Simulation summary

Compound & Case & Method & Remark & Zr 3d5/2 binding energy shift relative to the substrate peak [eV] & Initial-state Zr 3d5/2 chemical shift referenced to the substrate signal [eV] & Final-state contribution to the Zr 3d5/2 core-level shift relative to the substrate peak [eV] \\
\hline
pristine (-111) facet of m-ZrO2 & surface Zr atom (bonded to 6 O, and to Cl of the adsorbate; 1.3 Å below the adsorbate-free surface's top heavy atom; one of 3 alike) beside reacted SiH2Cl2 (split into ClH2Si (on O and Zr) and Cl (on Zr)), adsorbed at a surface density of 0.75 × 10¹⁴ per cm² & r2SCAN ΔSCF on r2SCAN+rVV10 geometries & its lab check passed, but had no case like this; other products may be lower; less sure for a transition metal in a compound & 0.07 & 0.05 & 0.02 \\